Computed values

| formula | system | method | remark | In 1s binding energy shift in the initial-state approximation, relative to the In mean in the pristine film [eV] | initial-state ΔBE(In 1s) vs. the same atom without the defect [eV] |
|---|---|---|---|---|---|
| a-InGaZnO4 | In atom (bonded to 5 O; to 6 O without the defect; 2.37 Å from the defect) at an O vacancy (charge 0; the missing O was bonded to 1 In and 3 Ga; nearest metals Ga at 1.8 Å, Ga at 2.3 Å, Ga at 2.3 Å, In at 2.4 Å and Ga at 3.6 Å) | r2SCAN meta-GGA | not checked against measurements; a learned potential made the glass; it may ionize in a larger cell; with the core hole its sign may differ | 0.10 | 0.16 |
| amorphous In-Ga-Zn oxide (In:Ga:Zn = 3:1:2) | In atom (bonded to 5 O; to 6 O without the defect; 3.68 Å from the defect) at interstitial H (charge -1; as a hydroxyl; nearest metals Zn at 2.3 Å, Zn at 2.5 Å, In at 2.6 Å, In at 2.6 Å and In at 2.9 Å) | r2SCAN meta-GGA | not checked against measurements; a learned potential made the glass; it may ionize in a larger cell; metals trap two of the electrons, and in HSE06 such forms are almost never as stable as charge +1; without the cell's charged background, about 0.2 eV higher per unit of positive charge; with the core hole its sign may differ | 0.19 | 0.05 |